{"formula": "Ga4BP5", "sg": "R3m", "case": "(11-20) surface, 7.4 Å film", "xc": "rMS-RPBEl", "electron affinity [eV]": 4.07}
{"formula": "Al4Ni5Sc", "sg": "#123", "case": "point defect Ag_Ni (14-fold site), site fraction 1/20", "xc": "PBEsol", "substitution energy [eV]": 1.50}
{"formula": "ZnNa2PH (010)", "sg": "#11", "case": "d_slab = 9.9 Å", "xc": "vdW-DF3-opt1", "ionization potential [eV]": 4.17}
{"formula": "Zn2HgS3", "sg": "#146", "case": "point defect Te_S (site 2 of 4), site fraction 1/24", "xc": "r2SCAN+SOC", "computed widest gap near the Fermi level [eV]": 1.343, "computed gap between filled and empty levels [eV]": 1.343}
{"formula": "Al3Pd7", "sg": "#2", "case": "point defect Hg_Al (10-fold site), site fraction 1/9", "xc": "PBEsol", "density of states within about 0.4 eV of the Fermi level [states/eV per atom]": 0.333}
{"formula": "Ge6AsNO8F6", "sg": "#146", "xc": "r2SCAN+rVV10", "remark": "doubtful: the cell and its end members may not have kept one structure", "energy of mixing from Ge3NO4F3 and Ge3AsO4F3 in the R3 structure [meV/atom]": 4.860}
{"formula": "ZnSr2Ba", "case": "thin film exposing the (110) face, film thickness ~8 Å, plane indexed on the ordered lattice", "xc": "HSE06", "density of states within about 0.2 eV of the Fermi level [states/eV per atom]": 0.934}
{"formula": "LaMg4Ba3 (110)", "sg": "#123", "case": "d_slab = 5.9 Å", "xc": "r2SCAN", "work function [eV]": 2.65}